First-principles data

Q: What does DFT-r2SCAN give for Nb5W3 [P4/mmm]?
A: The spectral extent of optical hyperbolicity is 0.00 eV and the mean ε2 over 800–2500 nm (interband only, no Drude term) is 36.

Q: What does DFT-r2SCAN give for tetragonal CaIr₂Si₂ [P4/nmm, No. 129]?
A: The spectral extent of optical hyperbolicity is 0.00 eV and the mean ε2 over 800–2500 nm (interband only, no Drude term) is 37.

Q: What does DFT-r2SCAN give for orthorhombic In₃Rh₂Ti₂Zr [Amm2, No. 38]?
A: The spectral extent of optical hyperbolicity is 0.00 eV and the mean ε2 over 800–2500 nm (interband only, no Drude term) is 49.

Task: estimate the DFT-r2SCAN result for tetragonal Ag₂CaLa [P4/mmm, No. 123].
Answer: spectral extent of optical hyperbolicity 0.00 eV and mean ε2 over 800–2500 nm (interband only, no Drude term) 29

Task: estimate the DFT-r2SCAN result for monoclinic Pd₅Sb₂ [C2/m, No. 12].
Answer: spectral extent of optical hyperbolicity 0.00 eV and mean ε2 over 800–2500 nm (interband only, no Drude term) 34

Task: estimate the DFT-r2SCAN result for monoclinic FeV₄ [C2/m, No. 12].
Answer: spectral extent of optical hyperbolicity 0.00 eV and mean ε2 over 800–2500 nm (interband only, no Drude term) 55

Q: What does DFT-r2SCAN give for rhombohedral Mo₂Ta₂W₃ [R-3m, No. 166]?
A: The spectral extent of optical hyperbolicity is 0.00 eV and the mean ε2 over 800–2500 nm (interband only, no Drude term) is 40.

Q: What does DFT-r2SCAN give for orthorhombic CNb₃Rh [Cmcm, No. 63]?
A: The spectral extent of optical hyperbolicity is 0.00 eV and the mean ε2 over 800–2500 nm (interband only, no Drude term) is 50.

Task: estimate the DFT-r2SCAN result for tetragonal ordered Mg₀.₅Zn₀.₅In [P4/mmm, No. 123].
Answer: spectral extent of optical hyperbolicity 0.00 eV and mean ε2 over 800–2500 nm (interband only, no Drude term) 51

Task: estimate the DFT-r2SCAN result for La6Zn5Si [Cmmm].
Answer: spectral extent of optical hyperbolicity 0.00 eV and mean ε2 over 800–2500 nm (interband only, no Drude term) 39

Q: What does DFT-r2SCAN give for Ag2Zn2Ga [C2/c]?
A: The spectral extent of optical hyperbolicity is 0.00 eV and the mean ε2 over 800–2500 nm (interband only, no Drude term) is 30.

Q: What does DFT-r2SCAN give for Ta4Mo3Rh [Pmmm]?
A: The spectral extent of optical hyperbolicity is 0.00 eV and the mean ε2 over 800–2500 nm (interband only, no Drude term) is 45.

Task: estimate the DFT-r2SCAN result for rhombohedral Ag₂AuBa [R3m, No. 160].
Answer: spectral extent of optical hyperbolicity 0.00 eV and mean ε2 over 800–2500 nm (interband only, no Drude term) 30

Q: What does DFT-r2SCAN give for trigonal AcHPdSb [P3m1, No. 156]?
A: The spectral extent of optical hyperbolicity is 0.00 eV and the mean ε2 over 800–2500 nm (interband only, no Drude term) is 17.

Task: estimate the DFT-r2SCAN result for tetragonal Al₄Mg₅Pd₄ [I4/m, No. 87].
Answer: spectral extent of optical hyperbolicity 0.00 eV and mean ε2 over 800–2500 nm (interband only, no Drude term) 70

Task: estimate the DFT-r2SCAN result for WMoB2 [Amm2].
Answer: spectral extent of optical hyperbolicity 0.00 eV and mean ε2 over 800–2500 nm (interband only, no Drude term) 34